We ran DFT (PBEsol) on Sc₂BC₂ (I4/mmm) (with -0.75% equibiaxial strain applied parallel to (001)) and found that its N(E) within ~0.4 eV of EF is 0.357 states/eV per atom.
We ran LAK on TaSiCSn (Pmm2) and found that its N(E) within ~0.4 eV of EF is 0.429 states/eV per atom.
We ran r2SCAN meta-GGA on a chromium atom occupying an iron lattice site (Cr_Fe) in AlInCo₄Fe₂ (R3̄m) (25% Cr doping) (remark: doubtful: the average over energy may be far from the value at the Fermi level itself, and can even change the other way) and found that its N(E) within ~0.4 eV of EF is 0.488 states/eV per atom and its DOS spin polarization near EF is 5.82 %.
We ran PW91 on Ir4SiGe3 (R3) (remark: doubtful: the average over energy may be far from the value at the Fermi level itself, and can even change the other way) and found that its N(E) within ~0.4 eV of EF is 0.200 states/eV per atom.
When a lead atom occupying a tantalum lattice site (Pb_Ta) in hexagonal tantalum diboride (1/8 substitution) is calculated with WC, the N(E) within ~0.4 eV of EF is 0.370 states/eV per atom.
When a sodium atom occupying a hafnium lattice site (Na_Hf) in ZrHfN₂ (P6̄m2) (11.1% Na doping) is calculated with DFT (PBE) (remark: doubtful: the average over energy may be far from the value at the Fermi level itself, and can even change the other way), the N(E) within ~0.4 eV of EF is 0.259 states/eV per atom.
When a tin atom occupying an antimony lattice site (Sn_Sb) (site 2 of 3) in In₆PSb₅ (P3̄m1) (20% Sn doping) is calculated with PW91 (remark: doubtful: the k-mesh, or the interpolation on it, may be too coarse), the N(E) within ~0.4 eV of EF is 0.546 states/eV per atom.
We ran DFT (PBEsol) on VNbC2 (P-6m2) and found that its N(E) within ~0.4 eV of EF is 0.792 states/eV per atom, its DOS spin polarization near EF is 1.41 % and its highest spin moment of any atom is 0.236 μ_B.
When a cadmium atom occupying an aluminum lattice site (Cd_Al) in Al₂CuCo (P4/mmm) (1/16 substitution) is calculated with r2SCAN meta-GGA (remark: doubtful: the cells may be in different spin or electronic states, so their differences needn't come from the stated change), the N(E) within ~0.4 eV of EF is 0.305 states/eV per atom, the DOS spin polarization near EF is 1.47 %, the total spin magnetic moment of the cell is 4.678 μ_B and the highest spin moment of any atom is 0.758 μ_B.
When a zinc atom occupying a copper lattice site (Zn_Cu) in CuBaP (P6₃/mmc) (25% Zn doping) is calculated with PW91, the N(E) within ~0.4 eV of EF is 0.335 states/eV per atom.
We ran GFN1-xTB (tight binding) on a neutral Se vacancy (site 2 of 4) in TaW3Se8 (P-6m2) (36-atom cell) and found that its N(E) within ~0.4 eV of EF is 0.293 states/eV per atom.
We ran DFT (PBE) on NbVO₄ (F222) and found that its N(E) within ~0.4 eV of EF is 0.518 states/eV per atom, its DOS spin polarization near EF is 87.59 % and its highest spin moment of any atom is 1.357 μ_B.
We ran BLYP on a neutral vacancy on the carbon sublattice (V_C) (site 3 of 4) in Si₅C₄Ge (Cm) (30 atoms per supercell) and found that its N(E) within ~0.4 eV of EF is 0.101 states/eV per atom.
We ran DFT (PBEsol) on MoWGeSi₃ (P4mm) and found that its N(E) within ~0.4 eV of EF is 0.164 states/eV per atom.
We ran GFN1-xTB (tight binding) on a gallium atom occupying a silicon lattice site (Ga_Si) (next to 1 Ge and 3 Si) in Si₂CGe (P3m1) (25% Ga doping) and found that its N(E) within ~0.4 eV of EF is 0.229 states/eV per atom.
We ran DFT (PBE) on a zinc atom occupying an aluminum lattice site (Zn_Al) (next to 6 Al and 6 Ti) in Al₂Ti (I4₁/amd) (1/16 substitution) and found that its N(E) within ~0.4 eV of EF is 0.468 states/eV per atom.